DFT results

Within HSE06 on r²SCAN geometries, an O atom (bonded to 1 Ga and 2 Zn; 3.28 Å from the defect) at an O vacancy holding one H (charge +1; as H on metal; the missing O was bonded to 1 In and 3 Zn; nearest metals Zn at 1.9 Å, Zn at 1.9 Å, Zn at 2.3 Å, In at 2.4 Å and Ga at 3.6 Å) in a-InGaZnO<sub>4</sub> (cooling rate 270 K/ps) (remark: such values missed their lab check; a learned potential made the glass) is found to have a quadrupole coupling C_Q of ¹⁷O of 3.87 MHz.